TiSi3C4 in R3m, at 4 GPa by DFT (r2SCAN) (remark: without LO-TO splitting) → top zone-centre optical mode 892 cm-1
SrCaAuP in F-43m by hybrid DFT (HSE06) → lowest zone-center optical phonon frequency (negative if imaginary) 79.21 cm-1
RbK2P in #225 by MACE-MPA-0+D3(BJ) (machine-learned potential) → bulk modulus B0 30 GPa
orthorhombic KCN in #59 by DFT (PBEsol) → ε(0) 4.9 [expt.: KCN (Fm-3m): static permittivity 6.15 (298 K, at 2 MHz)]
SnZrF6 in #225 by hybrid DFT (HSE06) → density 3.103 g/cc, average nearest-neighbor distance 2.065 Å, a-axis lattice constant 8.851 Å, average distance from the Zr site to its 6 nearest neighbors 2.015 Å [expt.: SnZrF6 (phase not stated): density 4.21 g/cm³ (298 K)]
ScGaAlN3 in #156, +1.5% biaxial strain in the (0001) plane by DSH → calculated smallest valence-to-conduction band gap at the same k-point 3.751 eV
HgCd3Te4 in #25 by DD-r2SCANH → calculated E_gap 1.21 eV [expt.: Cd0.75Hg0.25Te (alloy, F-43m): optical gap 1.03 eV (film, electrodeposited, annealed at 300 C, optical absorption)]
Ti4AuZn in P4/mmm, on the lattice of Ti4NiZn by optB88-vdW → near-Fermi-level density of states (DOS, window half-width ≈ 0.2 eV) 0.690 states/eV per atom
In4N3As in #156 by DFT (PBEsol) → enthalpy of formation 0.10 eV per atom
Sb3GaN2As2 in #35 by DFT (PBEsol) → calculated E_gap 0.00 eV
Y2SnSe4 in #12 by HISS+SOC → calculated smallest valence-to-conduction band gap at the same k-point 2.047 eV
MgCd2O3 in #164, -0.75% biaxial strain in the (0001) plane by N12 → calculated E_gap 0.87 eV